DFT results

At the PET-MAD-S 1.6 (machine-learned potential) level, TlIn<sub>4</sub>Cl<sub>2</sub>Br<sub>3</sub> (C2/m) shows an E<sub>f</sub> of -0.90 eV/atom.
According to hybrid DFT (HSE06), Ba2Sr2AsSbCl2 (P2/m) has an E<sub>f</sub> of -1.78 eV/atom.
At the mBEEF level, Rb6Au4BrCl (I4/mmm) shows an E<sub>f</sub> of -0.95 eV/atom.
According to hybrid DFT (HSE06), Cs<sub>2</sub>CoCl<sub>4</sub>F<sub>2</sub> (I4/mmm) (remark: doubtful: the cell isn't fully relaxed) has an E<sub>f</sub> of -1.60 eV/atom.
At the PET-OMat-S (machine-learned potential) level, MgPtAs (magnesium platinum arsenide) (F-43m) shows an E<sub>f</sub> of -0.60 eV/atom.
According to vdW-DF-cx, FeIn<sub>2</sub> intermetallic (Fmmm) (remark: not the ground state; doubtful: it includes the strain energy of another functional's geometry) has an E<sub>f</sub> of 0.09 eV/atom.
At the DFT-PBEsol level, Ti<sub>3</sub>NiRh<sub>2</sub> intermetallic (P4/mmm) shows an E<sub>f</sub> of -0.62 eV/atom.
According to AM05, K<sub>2</sub>BaCdBiSb (I2<sub>1</sub>2<sub>1</sub>2<sub>1</sub>) (remark: doubtful: it includes the strain energy of another functional's geometry) has an E<sub>f</sub> of -0.48 eV/atom.